Simulation summary

compound & symmetry & case & method & remark & surface energy [J/m2] \\
\hline
(100) As1 S1 Th1 surface & P4/nmm & 6.0 Å slab & r2SCAN+SOC & doubtful: it includes the strain energy of another functional's geometry & 1.10 \\